crystal & symmetry & case & functional & remark & result \\
\hline
BiInAsP & R3m, rhombohedral & 1/1 superlattice & mTASK & - & electronic density of states near the Fermi level (within about 0.4 eV) 0.279 states/eV per atom \\
HfMn4Zn & F-43m & - & LDA & - & electronic density of states near the Fermi level (within about 0.4 eV) 1.222 states/eV per atom \\
TiMo & Pmmm, orthorhombic & 1/1 superlattice & vdW-DF3-opt1 & - & electronic density of states near the Fermi level (within about 0.4 eV) 1.210 states/eV per atom \\
YGe2 & P6/mmm, hexagonal & - & r2SCAN & - & electronic density of states near the Fermi level (within about 0.4 eV) 0.446 states/eV per atom \\
LaRuIrAsSi & P4mm, tetragonal & 1/1 superlattice & r2SCAN+rVV10 & - & electronic density of states near the Fermi level (within about 0.4 eV) 0.433 states/eV per atom \\
LaPrS2Cl2 & P4mm & 1 + 1 superlattice & r2SCAN & doubtful: the cell isn't fully relaxed & electronic density of states near the Fermi level (within about 0.4 eV) 0.574 states/eV per atom; near-EF spin polarization 90.25 %; largest atomic spin magnetic moment 1.886 μ_B \\
NdPt2Ge2 & I4/mmm & - & PBEsol+SOC & - & electronic density of states near the Fermi level (within about 0.4 eV) 1.842 states/eV per atom; largest atomic spin magnetic moment 3.051 μ_B; maximum magnitude of the site-projected orbital moment 2.349 μ_B \\
TaCoIr & Pmmm, orthorhombic & 1/1 superlattice & SG4 & - & electronic density of states near the Fermi level (within about 0.4 eV) 0.622 states/eV per atom \\
YLu & P-6m2, hexagonal & 3/3 superlattice & optB88-vdW & - & electronic density of states near the Fermi level (within about 0.4 eV) 1.629 states/eV per atom \\
HfNbMn2 & P4/mmm & - & LDA & - & electronic density of states near the Fermi level (within about 0.4 eV) 0.880 states/eV per atom; largest atomic spin magnetic moment 0.000 μ_B \\
BaPdRuGe2 & I-4m2, tetragonal & - & rMS-RPBEl & - & electronic density of states near the Fermi level (within about 0.4 eV) 0.352 states/eV per atom \\
PtRhIn4 & P4/mmm & 1 + 1 superlattice & LDA & - & electronic density of states near the Fermi level (within about 0.4 eV) 0.462 states/eV per atom \\
ScTiGa & P4/nmm, tetragonal & - & r2SCAN & - & electronic density of states near the Fermi level (within about 0.4 eV) 0.810 states/eV per atom; near-EF spin polarization -0.05 %; largest atomic spin magnetic moment 0.722 μ_B \\
Ba2Ir3Pt & R-3m & - & r2SCAN+SOC & - & electronic density of states near the Fermi level (within about 0.4 eV) 0.750 states/eV per atom \\
Nb2S & P4/nmm, tetragonal & - & GAM & - & electronic density of states near the Fermi level (within about 0.4 eV) 0.585 states/eV per atom \\
chromium mononitride (CrN) & Pnma, orthorhombic & - & LDA & - & electronic density of states near the Fermi level (within about 0.4 eV) 0.671 states/eV per atom \\
TaVSi4 & P4/nmm, tetragonal & 2/2 superlattice & BLYP & - & electronic density of states near the Fermi level (within about 0.4 eV) 0.380 states/eV per atom \\
inverse Heusler Fe2CoGe & - & - & LDA & - & electronic density of states near the Fermi level (within about 0.4 eV) 0.799 states/eV per atom; near-EF spin polarization -13.27 %; largest atomic spin magnetic moment 2.582 μ_B \\
molybdenum monoarsenide (MoAs) & I41md, tetragonal & - & vdW-DF3-opt1 & - & electronic density of states near the Fermi level (within about 0.4 eV) 0.672 states/eV per atom \\
TiCo & Pm-3m, cubic & - & LDA & - & electronic density of states near the Fermi level (within about 0.4 eV) 1.290 states/eV per atom; largest atomic spin magnetic moment 0.000 μ_B \\
TaNbCo8Cu2 & P-4m2, tetragonal & 1/1 superlattice & WC & - & electronic density of states near the Fermi level (within about 0.4 eV) 1.273 states/eV per atom; near-EF spin polarization -42.40 %; largest atomic spin magnetic moment 0.679 μ_B \\
Ni2BC & Amm2, orthorhombic & 1/1 superlattice & HSE06 & - & electronic density of states near the Fermi level (within about 0.4 eV) 0.288 states/eV per atom; highest phonon frequency at q = 0 for the cell used in the calculation 1030 1/cm \\
Mg2TaPd3 & P4/mmm & - & HSE06 & - & electronic density of states near the Fermi level (within about 0.4 eV) 0.348 states/eV per atom \\
Cr2CN & C2/m, monoclinic & 2/2 superlattice & PBEsol & - & electronic density of states near the Fermi level (within about 0.4 eV) 0.515 states/eV per atom \\
TaNiPt & C2/m & 2 + 2 superlattice & r2SCAN & - & electronic density of states near the Fermi level (within about 0.4 eV) 0.406 states/eV per atom \\
Pt2Mo-type VNi2 & Immm, orthorhombic & - & r2SCAN & - & electronic density of states near the Fermi level (within about 0.4 eV) 0.812 states/eV per atom; Voigt–Reuss–Hill shear modulus 94.55 GPa; polycrystalline Young's modulus (Hill) 250.1 GPa; Poisson's ratio νH in the Hill approximation 0.322; isotropic aggregate VP 6.556 km/s; transverse acoustic velocity vT in polycrystalline form 3.356 km/s \\
Sc2HfZrN4 & P4/mmm, tetragonal & 1/1 superlattice & HSE06 & - & electronic density of states near the Fermi level (within about 0.4 eV) 0.174 states/eV per atom \\
Cu3Ag3Al2 & P21/m & 2 + 2 superlattice & r2SCAN+rVV10 & - & electronic density of states near the Fermi level (within about 0.4 eV) 0.281 states/eV per atom \\
Nb2Ta2AlGa & P-3m1 & 2 + 2 superlattice & PBEsol & - & electronic density of states near the Fermi level (within about 0.4 eV) 0.724 states/eV per atom \\
Zr2CuP2 & P63/mmc & - & PBEsol & - & electronic density of states near the Fermi level (within about 0.4 eV) 0.444 states/eV per atom; Voigt–Reuss–Hill shear modulus 77.14 GPa; polycrystalline Young's modulus (Hill) 198.7 GPa; second-order elastic constant C11 265.9 GPa; second-order elastic constant C12 121.6 GPa; second-order elastic constant C13 115.8 GPa \\
ε-Ag3Sn & - & - & PBEsol & - & electronic density of states near the Fermi level (within about 0.4 eV) 0.266 states/eV per atom \\
TaNb5 & P-3m1, trigonal & - & SOGGA & - & electronic density of states near the Fermi level (within about 0.4 eV) 1.376 states/eV per atom \\